DFT results

compound  symmetry  case  theory  remark  surface energy σ [J m⁻²]
(100) cubic LiI surface  Fm-3m  -  r²SCAN  -  0.11
(110) orthorhombic Ti2GaSbO8 surface  Immm  -  r²SCAN  -  1.16
CaPd4Si2  P42/mnm  (111) surface  r²SCAN  -  1.41
Ba3SbI3  Pm-3m  (110) surface  r²SCAN  -  0.32
(11-21) trigonal PtRhCoFe6 surface  P-3m1  -  r²SCAN  -  2.40
(10-11) hexagonal PtRhCo6 surface  P-6m2  -  r²SCAN  -  2.35
NbVS6  Pm  (101) surface  r²SCAN+rVV10  may be polar  0.34
(001) monoclinic Ga2Ni7Mn3Sc6 surface  C2/m  -  r²SCAN  -  1.85
(01-14) trigonal TaHf2C2N surface  P-3m1  -  r²SCAN  -  1.77
(10-12) trigonal In2SrGe6As2 surface  P-3m1  -  r²SCAN  -  0.79
(01-11) trigonal CoMn6Nb4Si surface  P-3m1  no spin  PBEsol  -  3.34
(20-21) hexagonal FeScGe surface  P-62m  -  r²SCAN  -  1.60
Al6TcO12  R-3  (0001) surface  r²SCAN  -  1.30
(110) orthorhombic V3B4 surface  Immm  -  r²SCAN  -  3.23
(10-10) trigonal ordered InSb0.5As0.5 surface  P3m1  -  r²SCAN+rVV10  -  0.50
(010) orthorhombic FeLiP2O7 surface  Aem2  -  r²SCAN+U  -  0.46
(310) cubic Ir4Ge3 surface  I-43d  -  r²SCAN  perhaps lowered by a distortion  0.18
(010) triclinic ordered TlSbTe0.25S1.75 surface  P1  -  r²SCAN+rVV10  -  0.29
(10-12) hexagonal AlMn3 surface  P63/mmc  -  r²SCAN  -  1.85
(201) monoclinic HfSe2S surface  P21/m  -  r²SCAN+rVV10  perhaps lowered by a distortion  0.37
(100) orthorhombic ZnMn5N2 surface  Cmmm  -  r²SCAN  -  1.15
La2Pd17  R-3m  (12-32) surface  r²SCAN  -  1.52
(001) tetragonal In2V5Nb surface  P-4m2  -  r²SCAN  -  1.83
(11-22) trigonal ZnBaO2 surface  P3121  -  r²SCAN  -  0.93
(11-21) hexagonal ZnNi5 surface  P-62m  -  r²SCAN  -  2.07
MgNbO3  R3c  (0001) surface  r²SCAN  -  1.15
(001) orthorhombic ZrScCuS4 surface  Imma  -  r²SCAN  -  0.61
(102) tetragonal MnMo3 surface  P4/mmm  -  r²SCAN  -  2.68
Hf3VPd4Sn4  P-43m  (221) surface  r²SCAN  -  1.69
(116) tetragonal In2FeCu3Te6 surface  P-4m2  -  r²SCAN+rVV10  -  0.47
(001) tetragonal Rh5Co2Fe13 surface  I4/mmm  -  r²SCAN  -  2.67
(10-11) rhombohedral Fe4Re7Mo surface  R3m  -  r²SCAN  -  2.96